Task: estimate the LAK on r²SCAN geometries result for an O atom (bonded to 2 In, 1 Ga and 1 Zn; 2.75 Å from the defect) at interstitial H (charge -1; as H on metal; nearest metals Zn at 1.6 Å, Ga at 2.4 Å, Ga at 2.6 Å, Zn at 3.3 Å and Zn at 3.4 Å) in InGaZnO<sub>4</sub> quenched into the amorphous state at 270 K ps⁻¹ (remark: such values missed their lab check; a learned potential made the glass; usually not the lowest form at this charge; includes a lasting rearrangement of the glass).
Answer: ¹⁷O C_Q -1.32 MHz